Computed values

## RuIn3 (space group P42/mnm)
DFT-r2SCAN results
powder SHG coefficient: 0.00 pm/V
d_max for E(2ω) ∥ E(ω): 0.00 pm/V

## sodium indium double tungstate (space group P2/c)
DFT-r2SCAN results
wavenumber ν̃ of the most intense IR line: 590 1/cm
intensity of the strongest IR band: 1675 km/mol
total IR intensity: 9765 km/mol
highest polar LO phonon frequency: 990 1/cm